At the HSE06 level, the V_In defect in Rh2O3(II)-type diindium trioxide shows a transition level above valence band (-1/-3) of 2.06 eV and a transition level below conduction band (-1/-3) of 0.41 eV.